First-principles data

formula & symmetry & case & functional & remark & result \\
\hline
WCr5 & Cmmm & - & DFT (r2SCAN) & doubtful & cell volume per atom 13.2 A^3/atom \\
Ti2BN & Cmcm & applied [100]–[010] shear of +1.5% & DFT-PBEsol & without LO-TO splitting & highest phonon wavenumber at q = 0 (without LO–TO splitting) 843 cm⁻¹ \\